DFT results

formula  system  method  remark  ⁷¹Ga quadrupole coupling C_Q (eQV_zz/h) [MHz]
low-density amorphous InGaZnO4 (4.75 g/cm³)  Ga atom (bonded to 4 O at 1.81 to 1.91 Å) (the higher in coupling of 2 such), quenched structure 2, no defects  HSE06 on r2SCAN geometries  such values missed their lab check; a learned potential made the glass  18.6